Simulation summary

HSE06 run on ordered In0.2Al0.8Sb0.2As0.8 in Imm2, (001) plane strained biaxially by +1.5%, remaining dimensions unchanged finished: calculated direct gap E_g,dir = 1.547 eV
evGW@r²SCAN run on SnF2 in C2/m finished: calculated direct gap E_g,dir = 4.409 eV
DD-r²SCANH run on BaSr2Zn3O6 in C2, at 3 GPa finished: calculated direct gap E_g,dir = 5.167 eV
HSE06+D3(BJ) run on ordered W0.5Mo0.5S1.5Se0.5 in P3m1, +2.4% [0001] uniaxial strain finished: calculated direct gap E_g,dir = 1.466 eV